Calculated properties

Formula  Symmetry  Functional  L* (CIELAB colour)  a* coordinate in CIELAB color space  CIELAB b* (+ yellow, − blue)  CIELAB chroma C*
LiTi₂O₄ (lithium titanium oxide)  P2/m, No. 10  r2SCAN+U  36  -2  -9  9
Mg-Zr-Ti compound MgZr₃Ti₂  P4/mmm, No. 123  r²SCAN  82  0.00  1  1
Mg-Cu-Ga compound Mg₃Cu₂Ga₉  Immm, No. 71  r²SCAN  87  0.00  -3  3
Co-Ni-Ga compound Co₂NiGa₈  Cmmm, No. 65  r²SCAN  74  3  -4  4
Pd-Al-Sn compound Pd₇Al₂Sn  I4/mmm, No. 139  r²SCAN  81  -1  2  2
Sr-Ca-Bi compound SrCaBi₂  P4/mmm, No. 123  r2SCAN+rVV10  81  3  36  36
Hf-Zn-Ga compound Hf₆Zn₅Ga  Immm, No. 71  r²SCAN  80  -1  2  2
Sc7Pd2Se2  Imm2  r²SCAN  71  4  10  11
BaCaAs (barium calcium arsenide)  I4/mmm, No. 139  r2SCAN+rVV10  62  -2  -7  7
Ba₂AuGa₄Ge₃ (barium gold gallium germanide)  P4̄m2, No. 115  r²SCAN  79  2  -2  3
Ba2CaAg3Sn4  P-4m2  r²SCAN  74  4  1  4
Mg-Zn-Bi compound MgZn₄Bi  F4̄3m, No. 216  r²SCAN  93  0.00  -1  1
BaPdSn₂Si (barium palladium tin silicide)  I4mm, No. 107  r²SCAN  79  -3  -2  3
Bi2Sn2Te5  P-3m1  r2SCAN+rVV10  83  1  -6  7
ScNi₂P₂ (scandium nickel phosphide)  I4/mmm, No. 139  r²SCAN  75  -1  1  2
Ca2Ir2In3Ge  Cm  r²SCAN  75  4  4  6